Simulation summary

Within ωB97M-V/SMD//B3LYP-D4, the Si–O bond-breaking step in the wet etching of SiO2 (modeled by the Si(OSiH3)F2-OSiH3 cluster) by aqueous HF with H3PO4 (explicit solvation by 3 extra waters, 1 molar etchant in preassociated form, associative channel) (remark: this method missed its lab check) is found to have an electronic energy of the reactant complex relative to the separated reactants of -30.9 kJ/mol, an electronic energy of the first transition state relative to the separated reactants (Si-F forms) of -23.3 kJ/mol, an electronic energy of the first intermediate relative to the separated reactants (adduct) of -49.6 kJ/mol, an electronic energy of the second transition state relative to the separated reactants (H transfer) of -27.1 kJ/mol, an electronic energy of the second intermediate relative to the separated reactants (adduct) of -28.4 kJ/mol and an electronic energy of the third transition state relative to the separated reactants (Si-O breaks) of -21.6 kJ/mol. Within HSE, the (N_{O}–N_{O}) defect complex in monoclinic hafnium(IV) oxide (space group P21/c, no. 14) (charge +3, spin 1/2, on the O site with 3 Hf at a mean 2.08 Å and the O site with 3 Hf at a mean 2.08 Å, about C1 symmetry, nucleus: N with 1 N at 1.18 Å and 3 Hf at 2.33 to 2.84 Å, part of the defect and with the most spin, mean of 2 alike) is found to have an isotropic ¹⁴N hyperfine coupling a of 6.40 MHz, an axial ¹⁴N hyperfine coupling b (A∥ = a + 2b) of 21.9 MHz, a quadrupole coupling eQVzz/h of ¹⁴N of 4.14 MHz, a field-gradient asymmetry η of 0.07, a net spin on the atom (in its Voronoi cell) of 0.397 electrons and a net s spin on the atom (in its PAW sphere) of 0.006 electrons. The band of the Si-O stretch of OH bonded to Si (mixed with the motion of the slab's own bonds; one mode per cell) at the reacting site after the step O-H* + GaMe3 → O-GaMe2* + CH4 on α-cristobalite SiO2(101) with 4.9 single silanols per nm² (1.6 nm² cell) was studied in GGA-PBEsol (remark: such values missed their lab check in r2SCAN+rVV10; the product may have lower forms), where its harmonic wavenumber equals 901 cm-1. Within PBE0-D3(BJ)//ωB97X-D3(BJ), gaseous Mo(SiH3O)(OH)F2 (remark: the singlet is spin-contaminated, so the true gap may be twice this) is found to have an energy of the singlet relative to the triplet of 33.4 kJ/mol. Within scalar-relativistic Hartree-Fock, a free pair of neutral niobium and platinum atoms (lowest electronic state found, relative to the separated-atom limit) (remark: not checked against measurements) is found to have an interaction energy (0.8 Å apart) of 675.6 eV, an interaction energy (0.9 Å apart) of 403.2 eV and an interaction energy (1 Å apart) of 244.4 eV. Within HSE06-D3//r²SCAN+rVV10, SiMe3Cl adsorbed on hydroxylated monoclinic ZrO2(-111), with 4.5 bridging OH per nm² (molecularly adsorbed at 0.75 per nm²) (remark: not checked against measurements; at best metastable, as a reacted form is lower in r2SCAN+rVV10) is found to have an adsorption energy (negative if bound) of -0.83 eV. Within HSE06-D3(BJ)//r²SCAN+rVV10, the reaction [CH3O3S]* + Hf(NMe2)4 → NMe2* + [CH3O3S]Hf(NMe2)3 (Hf(NMe2)4 = tetrakis(dimethylamido)hafnium) at a full inhibitor layer of methanesulfonic acid (bound by MeSO3H + NH2* → CH3SO3* + NH3; 3.4 per nm²), less one molecule per cell, on amorphous Si3N4 surface with 4.3 NH2 nm⁻² and 4.3 NH nm⁻² (simulation cell cross-section 1.16 nm²) (remark: not checked against measurements; an unconfirmed saddle; its edge-sharing tetrahedra may be unusually reactive; one patch of a glass that a learned potential made; the slab has a lower form) is found to have a transition-state energy (relative to the separated reactants) of 0.74 eV and an activation barrier (from the adsorbed state) of 1.78 eV. Within PW6B95-D3(BJ)//ωB97X-D3(BJ), the product complex (PC) for the ligand exchange MoOCl4(g) + Al(C2H5)3(g) → MoO(C2H5)Cl3(g) + Al(C2H5)2Cl(g) (spin singlet) (remark: not checked against measurements) is found to have an enthalpy at 298 K relative to the separated reactants of -195.2 kJ/mol. the gas-phase oxidative addition Ru(Me-amd)2(CO) + NH3 → RuH(Me-amd)2(NH2)(CO) (Me-amd: N,N'-dimethylacetamidinate) was studied in PW6B95-D3(BJ)//ωB97X-D3(BJ) (remark: the same calculation in ωB97M-V missed its lab check on activation energies), where its activation enthalpy at 298 K (from separated reactants, singlet path) equals 95.7 kJ/mol. the second intermediate in the aqueous cleavage of the Si-O bond of Si(OH)3-OH by HF with HCl (3 further explicit waters, etchant at 1 mol/L, its parts already together, associative path; at this point: adduct) was studied in ωB97M-V/SMD//B3LYP-D4, where its Si-O Wiberg bond order (bond to the leaving group) equals 0.72, its intrinsic atomic orbital charge on the central Si equals 1.94 e, its intrinsic atomic orbital charge on the leaving O equals -0.92 e and its Si-F Wiberg bond order (new bond) equals 0.52. Within optB88-vdW//rev-vdW-DF2, the reaction CH3C(CH2)CH3* → CH3C(CH)CH3* + H* on Al-terminated γ-TiAl(110) (remark: not checked against measurements) is found to have a reaction energy (each species adsorbed separately) of -0.23 eV. Within RPBE//rev-vdW-DF2, cyclo[CH(SiH)CHCHCHCH](ads) → Cp(ads) + SiH(ads) on the Si-terminated (111) surface of C54-TiSi2 is found to have an activation barrier from the adsorbed reactant of 0.67 eV.